Calculated properties

| Formula | Symmetry | System | Method | Result | measured |
|---|---|---|---|---|---|
| Hf2TiN3 | I4/mmm, #139 | - | PBE | length of lattice vector a 3.151 angstrom; lattice constant c 13.44 angstrom; density 11.12 g/cm^3; ⟨dNN⟩ 2.186 angstrom; shortest nearest-neighbor distance 2.142 angstrom | - |
| Cu | Fm-3m | (001) surface, 10.9 Å film | PBEsol+D3(BJ) | mean density of states in a window of roughly ±0.2 eV centred on EF 0.279 states/eV per atom | - |
| Zr2S2TeSe | - | 2D slab | PBE | length of lattice vector a 3.780 angstrom; ⟨dNN⟩ 2.642 angstrom; vertical distance between the top and bottom atoms 3.288 angstrom; avg. distance from Se to its 3 NNs 2.709 angstrom; avg. distance from Te to its 3 NNs 2.932 angstrom | - |
| zinc-blende InSb | F-43m, #216 | (110)-oriented surface, 7.0 Å slab | MACE-MPA-0 (machine-learned potential) | surface energy γ 0.4 J/m2 | - |
| Ni2AsBi | P-6m2 | - | r2SCAN | enthalpy of formation -0.1 eV atom⁻¹ | - |
| wurtzite AlP | P63mc | (11-20) surface, 5.8 Å film | HSE06@PBE | calculated band gap 2.0 eV | bulk AlP (F-43m): band gap = 2.4 eV (300 K) |
| TiS | P-6m2, #187 | - | PBE | enthalpy of formation -1.5 eV atom⁻¹ | TiS (P63/mmc): formation enthalpy = -65 kcal/mol (298 K) |
| Ru2Al3 | I4/mmm, #139 | - | revPBE | mean density of states in a window of roughly ±0.2 eV centred on EF 0.253 states/eV per atom | - |